Ti₂CSi [No. 166], +0.8% biaxial strain in the (0001) plane by DFT-PBEsol => density of states within about 0.2 eV of the Fermi energy 0.468 states/eV per atom, ⟨vF⟩ 4.086 10⁵ m/s, strain energy Es 1.157 meV/atom, mean biaxial stress (tension positive) 2.522 GPa
ordered Y₃Ga₀.₅Al₀.₅N₄ [No. 156] by DFT-PBEsol => direction-averaged hole mass mh (harmonic mean) 0.475 m_0
Pb₆SSe₂Te₃ [No. 12], +1.2% biaxial strain in the (001) plane by GFN1-xTB (tight binding) => volume 27.5 A^3/atom
Ga5AlP4As2 [Cm] by DFT-PBEsol => ΔHf -0.39 eV/atom
Y₂Ni₂BiSb [No. 160], -1.5% biaxial strain in the (0001) plane by DFT-PBEsol => volume 20.8 A^3/atom
gallium nitride (GaN) [No. 194] by rev-vdW-DF2 (remark: doubtful) => lattice constant c 7.049 Å
ordered Hf₀.₅Ti₀.₅S₂ [No. 164], +2% biaxial strain in the (0001) plane, other dimensions held by rev-vdW-DF2 => lowest optical phonon frequency at Γ (imaginary shown as negative) -25.23 1/cm
GaAlN2 [P3m1] by AM05 => calculated smallest valence-to-conduction band gap at the same k-point 2.664 eV
PbO [Pmn21] by rev-vdW-DF2 (remark: without LO-TO splitting) => highest-frequency Γ mode without LO–TO splitting 409 1/cm
TaHf₅CN₅ [No. 156] by DFT-PBEsol => ΔHf -1.62 eV/atom
zirconium tetrachloride (ZrCl₄) [No. 13] by hybrid DFT (HSE06) => calculated smallest valence-to-conduction band gap at the same k-point 4.827 eV
Zr2V3Mn [R-3m] by MACE-MPA-0 (machine-learned potential) => ΔHf -0.09 eV/atom
zinc metasilicate (ZnSiO₃) [No. 12], -2.25% uniaxial strain along [010], other dimensions held by AM05 (remark: doubtful) => direction-averaged hole mass mh (harmonic mean) 1.232 m_0
ordered CdS₀.₂Se₀.₄Te₀.₄ [No. 44] by DFT (r2SCAN) => direction-averaged hole mass mh (harmonic mean) 0.234 m_0
TiPtSe₄ [No. 10] by rVV10 => crystallographic density Dx 6.845 g/cm3, average nearest-neighbor distance 2.583 Å, unit-cell edge length a 5.850 Å, lattice parameter b 3.716 Å, lattice constant c 6.238 Å, conventional-cell β 91.19 degrees
BiInTe3, sheet by DFT-PBEsol (remark: doubtful) => electron affinity (EA) 4.68 eV